Computed values

* HfO2 (P42/nmc), interstitial Cu: hybrid DFT (HSE06) (remark: this charge state isn't settled) dNN(Cu–O) at q = +3 1.92 Å, dNN(Cu–O) at q = +2 1.94 Å, dNN(Cu–O) at q = +1 2.09 Å, dNN(Cu–O) at q = -1 2.02 Å, dNN(Cu–O) at q = -2 2.02 Å
* RuO₂ (P4₂/mnm, no. 136), bound H–vacancy pair, with the vacancy on the Ru site,, nearest neighbors of H: 1 O: DFT (r2SCAN) (remark: not checked against measurements; run without spin, though r2SCAN would give the crystal moments) interstitial H–vacancy binding energy without zero-point correction (positive = attractive) 1.33 eV
* phosphosilicate glass with one P to eight Si (modelled as Si32P4O74), reaction P-O + NH3 → P-NH2 + H-O of one molecule with one P-O bond, mean over 3 typical bonds: PBE0-D3(BJ) on r2SCAN+rVV10 geometries (remark: barely checked against measurements; the glass is a bond-switching model; probably about 0.2 eV too low, to judge by coupled cluster on molecules; at some sites a higher saddle may lie on the way; at some sites the H passes by way of another atom; at some sites it includes the molecule's move from another atom, where it may react more easily) activation energy relative to the molecule's lowest-energy state next to the bond 1.96 eV
* InGaZnO4 (P2/m), N on O's site next to interstitial H, Ga and Zn ordered in rows, charge 0, Cs symmetry, local vibrational mode: the 3rd highest of 3, a bend or wag of H across its bond to N: DFT (r2SCAN) isotopic shift in harmonic frequency on replacing the defect's ¹⁴N with ¹⁵N -0.6 1/cm
* TiC (Fm-3m, no. 225), vacancy-mediated migration of platinum, substituting for C, as a complex with a vacant C site: optB86b-vdW on r2SCAN geometries (remark: not checked against measurements) binding energy of the solute–vacancy pair (positive values mean binding) 0.24 eV
* Si (Fd-3m, no. 227), Te_Si at the ESF on the (111) plane, 0 charge state, referenced to the corresponding site in the bulk: HSE06 on r2SCAN geometries (VASP) (remark: not checked against measurements) relative energy of the site with local cubic stacking at a distance of 1.2 Å from the middle of the fault -0.069 eV, segregation energy in a hexagonally stacked layer 2.0 Å from the fault centre 0.051 eV, relative energy of the site with local cubic stacking at a distance of 5.1 Å from the middle of the fault -0.109 eV
* amorphous SiO₂ surface with 2.1 trimethylsiloxy and 2.1 OH groups per nm², band of the rock of CH3 bonded to Si (mixed with the antisymmetric Si-C stretch of CH3 bonded to Si; motion of the slab's own bonds; the 3rd highest in wavenumber of 3 such; 10 modes per cell), cell covering 1.5 square nanometres: DFT (PBEsol) (remark: not checked against measurements; one small patch, and a learned potential made the glass; less sure, as it couples to atoms that were held) IR intensity per cell with the field normal to the surface 7.0 km/mol
* half-reaction [SnF₃(H₂O)₃]⁺(aq) + 2 e⁻ → [SnF₃]⁻(aq) + 3 H₂O: PBE0-D3(BJ)/SMD//B3LYP-D4 with 12 explicit outer waters (remark: the method's mean absolute error on like measurements is 0.19 V) standard reduction potential vs. SHE 0.19 V
* otherwise H-terminated Si(001)-(2×1), reaction SiCl4(g) → SiCl3* + Cl* (dissociative adsorption; SiCl3 goes to the Ge atom and Cl to the Si atom) at neighbouring atoms of two dimers in one row (bare Si and bare Ge), cell cross-section 2.36 nm² parallel to the surface: RPBE//r2SCAN+rVV10 (remark: not checked against measurements) adsorption energy of the reactant before it reacts (negative values mean binding) 0.20 eV, reaction energy relative to the separated reactants -1.60 eV
* Y3Ni6Ga2 (Im-3m), r2SCAN structure: DFT (r2SCAN) ρλ at constant λ 25.1 ×10⁻¹⁶ Ω m²
* interstitial O in amorphous In-Zn-O with an In/Zn atomic ratio of 5/1, site where the 0 charge state forms a peroxide anion, one O coordinated to three In at 2.19, 2.20 and 2.64 Å, the other to two In at 2.13 and 2.29 Å: DFT (r2SCAN) (remark: a learned potential made the glass; not checked against measurements, and a related check on crystals missed; a single hole may be bound too weakly; one site in one model) double acceptor level (-/2-) below Ec 0.12 eV, double acceptor level (-/2-) above Ev 0.82 eV
* product complex (PC) for the ligand exchange TaF₅(g) + SiH₂I₂(g) → TaF₄I(g) + SiH₂FI(g), multiplicity: singlet: ωB97X-D3(BJ) Si–F separation for the bond created by the reaction 1.66 Å, Si–F Mayer BO (bond made in the reaction) 0.84
* a Ga vacancy with added H near the interface of amorphous SiO2 on amorphous InGaZnO4 (model 2), 2.4 Å into the amorphous InGaZnO4 from interface 1: DFT (r2SCAN) (remark: one site in one model; shallow levels aren't counted; the defect moves or rebonds away from this site; includes a wider rearrangement of the stack) stable charge state at the VBM of amorphous InGaZnO₄ 2 e, stable charge state at the CBM of amorphous InGaZnO₄ -2 e
* clean Mo(110), reaction MoCl5 → MoCl4* + Cl* at a full inhibitor layer of trimethylamine (bound by NMe3 → C3H8N* + ½ H2; 3.3 per nm²), less one molecule per cell,, cell footprint 1.54 nm²: r2SCAN+rVV10 (remark: not checked against measurements; from a constrained structure, not a true saddle; other bonds change too) transition-state energy relative to the separated reactants -5.40 eV, reaction barrier from the adsorbed state 0.45 eV
* hydroxylated monoclinic ZrO2(-111), with 4.5 bridging OH per nm², etch step *Zr + *OH + HF(g) + NH3(g) → *Zr-F + H2O(g) + NH3(g) (HF turning OH into H2O, with NH3 as the proton's relay), 1.33 nm² cell: rev-vdW-DF2//r2SCAN+rVV10 (remark: not checked against measurements; no saddle was found; the barrier from the intact adsorbed state is unknown) maximum energy climb along the path through desorption, from any state to a later one 1.68 eV
* V–La pair (neutral atoms, isolated), most stable electronic state found within the spin-unrestricted approach: scalar-relativistic r2SCAN (remark: spin-contaminated, so the true ground state's may differ) number of excess majority-spin electrons at a distance of 2.2 Å 2
* gas-phase dissociation MoMeF5 → MoF5 + CH3: ωB97M-V//ωB97X-D3(BJ) (remark: not checked against measurements) bond strength (BDE, 0 K) 0.97 eV
* transition state of the gas-phase reaction MoH2Cp2 + HOSiH2OSiH2OH → MoH(OSiH2OSiH2OH)Cp2 + H2, singlet path; second reactant: a molecular model of a pair of neighbouring silanols; surface modeled: silica: ωB97X-D3(BJ) length of the Mo-H bond being cleaved 2.41 Å, order of the breaking molybdenum-hydrogen bond from Mayer analysis 0.20, length of the H-O bond being cleaved 1.89 Å, order of the breaking hydrogen-oxygen bond from Mayer analysis 0.00, length of the forming Mo–O bond 2.79 Å, BO_Mayer(Mo–O) of the forming bond 0.15
* ZrC (Fm-3m), Ru migration by the vacancy mechanism, on C's site, paired with a vacancy of C: optB86b-vdW on r2SCAN geometries (remark: the same calculation in r2SCAN missed its lab check) diffusion activation energy at constant vacancy concentration 1.75 eV
* O vacancy with extra NH, near the a-Al₂O₃/a-InGaZnO₄ interface, d_int = 0.7 Å (in a-InGaZnO₄, from interface #2): TASK (remark: one site in one model; a metastable level in HSE06; the glass itself may hold the carrier; the passivant doesn't stay bonded at the defect; includes a wider rearrangement of the stack; the same calculation in HSE06 missed its lab check) (+2/+1) charge transition level above the a-InGaZnO₄ VBM 0.66 eV
* amorphous In-Ga-Zn oxide (In:Ga:Zn = 1:1:4), Zn atom (bonded to 4 O; 2.45 Å from the defect) at interstitial H (charge +1; as a hydroxyl; nearest metals Zn at 2.4 Å, Ga at 2.5 Å, Zn at 2.7 Å, Zn at 2.7 Å and Zn at 2.7 Å): LAK on r2SCAN geometries (remark: such values missed their lab check; a learned potential made the glass; includes a lasting rearrangement of the glass; the sign means little, as η is near 1) C_Q(⁶⁷Zn) -16.3 MHz
* solid Al(C8H19N2)Cl2 (C8H19N2 has SMILES CN(C)CC[N-]C(C)(C)C), crystallizing as discrete molecules in P21, with Z = 2 for the primitive cell: r2SCAN-D4//rev-vdW-DF2 (remark: the same calculation in rev-vdW-DF2 missed its lab check on differences between like compounds) magnitude of the static lattice energy (vibrations neglected) 102.5 kJ/mol, enthalpy of sublimation at 298 K, estimated as the static sublimation energy minus 2RT 97.6 kJ/mol, ΔE_disp (D4 part of the static sublimation energy) 53.8 kJ/mol
* amorphous In2O3, reaction In-O + H2O → In-OH + H-O of one molecule with one In-O bond, at one 2.15 Å bond picked as typical, with the attacked In bonded to 5 O, and the leaving O to 4 In at angles of 96°, 102° and 110° to the bond, in the product: r2SCAN+rVV10 (remark: a learned potential made the glass; other bonds change too; the molecule falls apart with no barrier; the attacked bond doesn't fully break) In–O distance (attacked atom to leaving atom) 2.32 Å, In(attacked)–O(molecule) distance 2.16 Å, d(O_molecule–H_transferred) 2.14 Å, leaving O–transferred H separation 0.99 Å
* NH on Al/Rh-terminated RhAl(110): optB88-vdW//rev-vdW-DF2 (remark: the same calculation in rev-vdW-DF2 missed its lab check) ΔE_form (ref. NH₃(g) and H₂(g)) -0.33 eV